Computed values

DFT-r2SCAN predicts that Sc7PtSb3Te3 [R3] has a net magnetization of 0.13 μB/atom.

DFT-r2SCAN gives tetragonal ZrAsP [P4/nmm] an incompressibility of 124 GPa.

DFT-r2SCAN predicts that tetragonal Li$_{8}$MgNi [P4mm] has a volumetric mass density of 1.20 g cm⁻³, a decomposition energy (negative if stable) of 21 meV per atom, an energy of cohesion of 1.91 eV atom⁻¹ and an electronic density of states at the Fermi level N(E$_{F}$) of 0.44 per eV per atom.

r2SCAN+rVV10 predicts that orthorhombic RbCu$_{2}$Br$_{3}$ [Pnma] has an average volume per atom of 26.9 A^3/atom.